Simulation summary

a-Si3N4 with 4.3 NH2/nm² and 4.3 NH/nm², C atom (bonded to 3 H and N; one of 8 alike) of intact adsorbed Sn(NMe2)4, coverage 0.86 per nm²
functional: r2SCAN ΔSCF on r2SCAN+rVV10 geometries
remark: not checked against measurements; one small patch, and a learned potential made the glass; the surface is metastable, as it has a lower form; partly dissociated, with a bond stretched by over 18%; a bond of the surface opens
C 1s BE shift vs. C bonded to 3 H and N in Sn(NMe2)4(g): -0.88 eV
initial-state C 1s binding-energy shift vs. C bound to 3 H and N in gas-phase TDMASn: 0.09 eV
final-state (screening) part of the C 1s shift (relative to C bonded to 3 H and N in gaseous Sn(NMe2)4): -0.97 eV

Ir2ZnB2 [I4/mmm], r2SCAN structure
functional: LAK
average Fermi velocity: 6.38 ×10⁵ m/s

CHI + H⁺ dissociation channel of isolated CH2I⁺
functional: ωB97M-V//ωB97X-D3(BJ)
remark: not checked against measurements; a ground state's spin is unsure
dissociation energy (T = 0 K): 9.51 eV

SiCl3CH3 adspecies on the Si termination of NbSi2(10-12)
functional: optB88-vdW//rev-vdW-DF2
remark: the same calculation in rev-vdW-DF2 missed its lab check
adsorption energy E_ads (negative = bound): -0.54 eV
formation energy with CH4(g), SiH4(g), HCl(g) and H2(g) as reference species: -2.99 eV

free-standing (011) slab of monoclinic (P21/c) ZrO2 with 8 cation layers, with 3 × (O replaced by 2 F) on each face per 38 Å² cell
functional: r2SCAN+rVV10
remark: not checked against measurements
average bond length of 3-fold coordinated surface O: 2.09 angstrom
average q_Bader of surface O bound to 3 cations: -1.30 e

elementary step CHNH* → CH* + NH* on Al3Sc(111) with mixed Al/Sc termination
functional: harmonic transition-state theory on RPBE//rev-vdW-DF2
decadic logarithm of the forward rate coefficient in s⁻¹ at 200 °C: 5.2
decadic logarithm of the forward rate coefficient in s⁻¹ at 300 °C: 6.6
decadic logarithm of the forward rate coefficient in s⁻¹ at 400 °C: 7.6
log10 of the backward rate constant in site⁻¹ s⁻¹ at 300 °C and unit coverages: 0.1

Al substituting for one Ti atom 1.0 Å beneath the Si-terminated (021) surface of C49-TiSi2, axes a < c < b, Al relaxes off the site
functional: rev-vdW-DF2
remark: this method missed its lab check on pure metals; the real surface would probably be partly covered by its own adatoms; reference state: metastable, as a structure with a displaced host atom lies lower
solute segregation energy (zero at the corresponding site 4.5 Å deep, negative where this site is more stable): -1.36 eV

O vacancy with added H near the interface of SiO2 on the polar faces of GaN, 0.7 Å into the amorphous SiO2 from interface 1, the Ga face, (0001), of GaN against SiO2
functional: r2SCAN
remark: one site in one model; the passivant doesn't stay bonded at the defect; the same calculation in HSE06 missed its lab check
defect transition level (+3/+1) above E_V of GaN: 0.46 eV

H segregated at the Σ5 (310)[001] symmetric tilt grain boundary in fcc Ir, one solute atom per 0.94 nm²
functional: r2SCAN
remark: only its sign was checked against measurements
Rice-Wang change in work of separation per solute atom, solute at its most stable site on either fracture surface (negative if embrittling): -1.05 eV
W_sep(segregated) − W_sep(clean), solute at the lowest-energy site on either fracture surface: -0.18 J m-2

BH3 adsorbed on bare NiSi(010), in the setting Pnma, whose b is the shortest axis, coverage 0.89 per nm², intact
functional: r2SCAN+rVV10
remark: the thin slab distorts; the surface is metastable, as it has a lower form
Bader charge on the adsorbate (net, positive for electron loss): -0.73 e
adsorbate-induced work function change: -0.04 eV

HCl-covered Si(100), 3.4 molecules/nm² adsorbed on the clean p(2×2) buckled-dimer reconstruction, 1.18 nm² cell
functional: r2SCAN+rVV10
broken backbonds per supercell: 0.0

W-site Sc in free-standing 2H-WSe2 single layer
functional: HSE06
remark: not checked against measurements
defect formation energy in the neutral charge state, with chemical potentials set by hcp Sc and bcc W: -0.36 eV

fluorinated bixbyite In2O3(111), with 3.4 bridging F per nm², after replacing 1.7 O per nm² by 2 F each, 1.78 nm² cell
functional: HSE06//r2SCAN+rVV10
VBM position of the slab on the absolute vacuum scale: -8.18 eV
E_CBM − E_vac of the slab: -5.38 eV

Mo(110), with half a layer of O in threefold hollows (2×1), reaction Ru(dmbd)(CO)3 → C9H9O3Ru* + H* (by C-H scission, on the surface's metal atoms; Ru(dmbd)(CO)3 = tricarbonyl(2,3-dimethylbutadiene)ruthenium), 1.12 nm² cell, gas at 10 Pa
functional: transition-state theory on rev-vdW-DF2//r2SCAN+rVV10
remark: this method missed its lab check on sticking probabilities; assumes that the H is carried off; includes a rearrangement of the surface; with estimated vibrations
log10 of the net rate per site in s⁻¹ at 150 °C, ignoring competing reactions: -8.4
log10 of the net rate per site in s⁻¹ at 250 °C, ignoring competing reactions: -4.3
log10 of the net rate per site in s⁻¹ at 350 °C, ignoring competing reactions: -2.7
log10 of the net rate per site in s⁻¹ at 450 °C, ignoring competing reactions: -2.8

Al(CH3)3 adsorbed on Rh(111)
functional: rev-vdW-DF2
change in zero-point energy upon adsorption: 0.03 eV
Bader charge on the adsorbate (net): 0.80 e
work function shift on adsorption at 1 adsorbate per 1.01 nm²: -0.68 eV
highest harmonic vibrational frequency of the adsorbate: 3014 cm^-1

Ca-doped polar orthorhombic ZrO2 (Pca2₁) with Ca on 3.12% of cation sites and charge-compensating vacancies on 1.56% of O sites, (001) film at +2% biaxial strain, one quasi-random Zr31CaO63 cell, single domain, axis 1 the long one and 3 along the polarization as counted from fluorite
functional: r2SCAN+rVV10
remark: not checked against measurements
33 component of the piezoelectric stress tensor e: -2.09 C/m²
31 component of the piezoelectric stress tensor e: -2.71 C/m²
32 component of the piezoelectric stress tensor e: -2.15 C/m²
15 component of the piezoelectric stress tensor e: -0.50 C/m²
24 component of the piezoelectric stress tensor e: 0.53 C/m²

interstitially incorporated Ru in amorphous Si2N2O, mean over cells' lowest sites
functional: DD-PBE0 on r2SCAN geometries
remark: not checked against measurements; a learned potential made the glass; the guest binds to a flaw of the glass in some cells
(2+/3+) defect level above the top of the valence band: 0.12 eV
(+/2+) defect level above the top of the valence band: 1.62 eV
(0/+) defect level above the top of the valence band: 2.17 eV
(-/0) defect level above the top of the valence band: 3.17 eV

substitutional N on the O site in amorphous In-Zn-O (In:Zn = 1:2), at an O site originally bonded to Zn at 1.96 Å, Zn at 2.03 Å, In at 2.06 Å, In at 2.46 Å
functional: HSE06
remark: a learned potential made the glass; not checked against measurements, and a related check on crystals missed; one site in one model
ΔE for filling V_O with ½N2 (q = 0 → -1, E_F = E_CBM, negative if favorable): 1.52 eV
ΔE for filling V_O with ½N2 (q = +2 → -1, E_F = E_CBM, negative if favorable): -0.40 eV

wurtzite-structure Al0.67Sc0.33N with 8.33% of its cation sites occupied by B, (0001) film at -1% biaxial strain, one quasi-random Al28Sc16B4N48 cell, uniform polarization reversal through the layered hexagonal structure
functional: r2SCAN+rVV10
P_s along c (ΔP/2): 105.1 μC/cm2
average relative displacement of anions and cations on polarization reversal: 0.973 angstrom
effective anion charge averaged over the switching path: -3.00 e

surface-bound OH on the Al-terminated (001) plane of theta-phase CuAl2, 1.46 nm² cell
functional: rev-vdW-DF2
remark: not checked against measurements; the surface itself rearranges; at best metastable in rev-vdW-DF2; may be far too high, as forms that rebuild the surface were set aside
mean reaction energy per adsorbate for forming the adlayer from H2O(g) and H2(g), at 16.4 nm⁻²: -1.34 eV

clean Cu2O(111), ordered monolayer of the thiol C8H18S (R-SH → RS* + H*, R = octyl, H* on a surface anion), 4.84 molecules per nm², 3 per cell
functional: r2SCAN+rVV10 on rev-vdW-DF2 geometries
remark: not checked against measurements; a non-stoichiometric surface may be more stable; the molecules pull a cation off the surface, and may etch it
monolayer formation energy per molecule from the uncoated substrate and the vapor (negative values favorable): -2.39 eV

gaseous InOF⁺, doublet, cation of: fluorooxoindium
functional: ωB97X-D3(BJ)
Hirshfeld charge of the indium atom: 1.31 e
Hirshfeld charge of the oxygen atom: -0.10 e
Hirshfeld charge of the fluorine atom: -0.21 e
Hirshfeld spin density on In: 0.02
Hirshfeld spin density on O: 0.99
Hirshfeld spin density on F: -0.01

gaseous GaI2, name: gallium diiodide
functional: PBE0-D3(BJ)//ωB97X-D3(BJ)
remark: not checked against measurements
first vertical ionization energy: 8.21 eV
first adiabatic ionization energy: 7.43 eV
electron affinity E(optimized neutral) − E(optimized anion): 3.07 eV

a free-standing (100) film of 6 cation layers cut from antipolar orthorhombic (Pbca) HfO2, indexed on a 10.0 × 5.2 × 5.0 Å cell, with 1 × (O replaced by 2 F) on each face per 26 Å² cell
functional: HSE06 on r2SCAN+rVV10 geometries
remark: not checked against measurements; the k-mesh can miss a band edge
E_ea relative to the bulk conduction-band edge (mean of both sides): 3.97 eV